Simulation summary

rubidium lutetium cadmium telluride RbLuCdTe3 (space group No. 63)
functional: DFT-HSE06
calculated smallest direct band-gap energy Eg,dir: 2.23 eV